Computed values

According to HSE, interstitial H in amorphous SnO2 (remark: a learned potential made the glass; not checked against measurements; only 6 of 18 sites gave a value; in r2SCAN it would probably ionise first at some sites) has a std. dev. of the lowest single-hop energy barrier over sites, H migration among metal sites, charge state -1 of 0.73 eV.
At the HSE level, an O vacancy holding one H in amorphous In-Ga-Sn-Zn oxide (In:Ga:Sn:Zn = 2:1:1:2) (remark: a learned potential made the glass; not checked against measurements) shows a std. dev. of the lowest single-hop energy barrier over sites, H migration among metal sites, charge state +1 of 0.60 eV.
According to HSE06 (relaxed in HSE06), the Cl dopant at the O site of amorphous In-Ga-O with cation ratio In:Ga = 1:1 (remark: a learned potential made the glass; not checked against measurements; a lower hop is often missed; one hop doesn't show how mobile it is) has a site-to-site σ of the lowest single-hop barrier, Cl moving in charge state +1 of 0.64 eV.
According to HSE, oxygen interstitial defect in amorphous In-Ga-Zn oxide of metal composition In:Ga:Zn = 2:1:2 (remark: a learned potential made the glass; not checked against measurements; it may sooner change its charge at most sites; a lower hop is often missed) has a standard deviation over sites of the lowest single-hop barrier (charge 0, the O-O bond passes to another pair of O) of 0.18 eV.
According to DD-PBE0, H interstitial in amorphous In-Hf-O (In:Hf = 5:1) (remark: a learned potential made the glass; not checked against measurements) has a σ over sites of the lowest single-hop barrier, proton hopping to another O, charge +1 of 0.27 eV.
According to HISS, O interstitial in amorphous In-Zn-O (In:Zn = 1:3) (remark: a learned potential made the glass; not checked against measurements; it may sooner change its charge at most sites; a lower hop is often missed) has a standard deviation over sites of the lowest single-hop barrier (charge 0, the O-O bond passes to another pair of O) of 0.26 eV.
At the HSE level, interstitial H in amorphous Ga-Sn oxide (Ga:Sn = 1:1) (remark: a learned potential made the glass; not checked against measurements; in r2SCAN it would probably ionise first at some sites) shows a std. dev. of the lowest single-hop energy barrier over sites, H migration among metal sites, charge state -1 of 0.62 eV.
According to r²SCAN, Cl_i in a-InGaZnO4 (quench rate 270 K/ps) (remark: a learned potential made the glass; not checked against measurements; a lower hop is often missed; one hop doesn't show how mobile it is) has a site-to-site σ of the lowest single-hop barrier, Cl moving in charge state -1 of 0.47 eV.
According to r²SCAN, interstitial Cl in amorphous In-Ga-Zn oxide (In:Ga:Zn = 1:1:2) (remark: a learned potential made the glass; not checked against measurements; a lower hop is often missed; one hop doesn't show how mobile it is) has a site-to-site σ of the lowest single-hop barrier, Cl moving in charge state -1 of 0.50 eV.
According to HSE, O vacancy in amorphous Al–Sn–Zn–O with a cation ratio Al:Sn:Zn of 1:2:4 (remark: a learned potential made the glass; not checked against measurements; in r2SCAN it would probably ionise first at most sites; a larger cell would probably lower r2SCAN's barrier at some sites) has a site-to-site spread (SD) of the lowest single-jump vacancy barrier, q = 0 of 0.49 eV.
According to HSE06 (relaxed in HSE06), one H sitting in an O vacancy of amorphous In-Ti oxide having In:Ti = 5:1 (remark: a learned potential made the glass; not checked against measurements; in r2SCAN it would probably ionise first at some sites) has a site-to-site spread (SD) of the lowest single-jump barrier, metal-site H to OH, q = +1 of 0.46 eV and a std. dev. of the lowest single-hop energy barrier over sites, H migration among metal sites, charge state +1 of 0.70 eV.
At the HSE06 (relaxed in HSE06) level, hydrogen interstitial defect in amorphous Ga-Sn-Zn oxide of metal composition Ga:Sn:Zn = 1:2:4 (remark: a learned potential made the glass; not checked against measurements; a larger cell would probably lower r2SCAN's barrier at some sites) shows a site-to-site spread (SD) of the lowest single-jump barrier, metal-site H to OH, q = -1 of 0.47 eV.